Computed values

When YCuW2O8 (P-1, #2) is calculated with r2SCAN meta-GGA, the electron Frohlich coupling is 3.33, the electron polaron binding is 180 meV, the electron polaron mass is 3.9 m_e, the hole Frohlich coupling is 4.36, the hole polaron binding is 241 meV and the hole polaron mass is 9.5 m_e. When Y2ScIn3Se6 (C2/m, #12) is calculated with r2SCAN and r2SCAN+rVV10, the electronic permittivity is 9.28, the ionic permittivity is 24.4, the refractive index is 3.05, the birefringence is 0.282, the reflectance below the gap is 0.256 and the electronic polarisability is 56.8 Å³ per formula unit. When n-type carriers in BiIn2GaS6 (P21/m, #11) is calculated with HSE06+SOC, the Seebeck coefficient at 600 K (doping 1e+18 per cm³) is -589 μV/K, the Seebeck coefficient at 600 K (doping 1e+19 per cm³) is -392 μV/K, the Seebeck coefficient at 600 K (doping 1e+20 per cm³) is -201 μV/K and the Seebeck coefficient at 600 K (doping 1e+21 per cm³) is -74 μV/K. We ran HSE06+SOC on free holes in Se2S (P1, #1) and found that its Seebeck coefficient at 900 K (doping 1e+18 per cm³) is 772 μV/K, its Seebeck coefficient at 900 K (doping 1e+19 per cm³) is 574 μV/K, its Seebeck coefficient at 900 K (doping 1e+20 per cm³) is 376 μV/K and its Seebeck coefficient at 900 K (doping 1e+21 per cm³) is 186 μV/K. We ran HSE06+SOC on free holes in Sr3Sc2Bi4 (C2/m, #12) and found that its Seebeck coefficient at 300 K (doping 1e+18 per cm³) is 494 μV/K, its Seebeck coefficient at 300 K (doping 1e+19 per cm³) is 299 μV/K, its Seebeck coefficient at 300 K (doping 1e+20 per cm³) is 128 μV/K and its Seebeck coefficient at 300 K (doping 1e+21 per cm³) is 27 μV/K. We ran r2SCAN and r2SCAN+rVV10 on ZnIn3AsTe4 (P1, #1) and found that its electronic permittivity is 9.39, its ionic permittivity is 2.94, its refractive index is 3.06, its birefringence is 0.030, its reflectance below the gap is 0.258 and its electronic polarisability is 51.0 Å³ per formula unit. When Cd3Te2Se (Cc, #9) is calculated with r2SCAN+rVV10 and r2SCAN (remark: signs depend on the cell's orientation), the piezoelectric strain coefficient (d31) is 1.9 pC/N, the piezoelectric strain coefficient (d32) is 1.8 pC/N, the piezoelectric strain coefficient (d33) is -3.7 pC/N and the piezoelectric strain coefficient (d35) is 0.1 pC/N. When n-type carriers in WMo3Te2S6 (P-6m2, #187) is calculated with r2SCAN+SOC (remark: The undoped crystal's own electrons and holes change the coefficient by 10 μV/K or more up to 10²⁰ per cm³ at 300 K, up to 10²⁰ at 600 K and up to 10²¹ at 900 K, and the second set's often at heavier doping and lower temperature too. Those values, of which some even have their sign reversed, hang on the overlap, and on giving electrons and holes the same relaxation time. r2SCAN can close a real gap), the Seebeck coefficient at 300 K (doping 1e+18 per cm³) is 20 μV/K, the Seebeck coefficient at 300 K (doping 1e+19 per cm³) is 19 μV/K, the Seebeck coefficient at 300 K (doping 1e+20 per cm³) is -1 μV/K and the Seebeck coefficient at 300 K (doping 1e+21 per cm³) is -25 μV/K. We ran r2SCAN+U on Mn3Cr2Si3O12 garnet and found that its site moments (Mn) is 4.39 μB, its site moments (Cr) is 2.45 μB and its site moments (O) is 0.04 μB. When Te2O5 (P21) is calculated with r2SCAN meta-GGA, the mean on site force constant (Te) is 544 N/m and the mean on site force constant (O) is 234 N/m. When CaMn(SeO4)2 (I-4m2, #119) is calculated with r2SCAN+U and HSE06, the strongest infrared line is 833 cm-1, the strongest infrared line's intensity is 1926 km/mol, the total infrared intensity is 5777 km/mol and the highest polar longitudinal frequency is 964 cm-1. We ran r2SCAN meta-GGA on Cu4Ge (I4/m, #87) and found that its phonon-limited resistivity at 300 K is 6.7 μΩ cm.